DFT results

Q: What does HSE03 give for SrAu2Te2 (space group I4/mmm, #139)?
A: The calculated smallest direct gap is 0.258 eV.

Q: What does HISS give for silver aluminum oxide (AgAlO2) (space group P63/mmc, #194) (+3% strain along the [0001] axis, no transverse cell relaxation)?
A: The calculated smallest direct gap is 4.324 eV.

Q: What does HSE03 give for Sc3AsS2Se4 (space group Cm, #8) (uniaxial [010] strain of +1.5%)?
A: The calculated smallest direct gap is 1.496 eV.

Task: estimate the HSE06 result for Ga2BAs3 (space group I-4m2, #119) (+3% equibiaxial strain in (001)).
Answer: calculated smallest direct gap 1.187 eV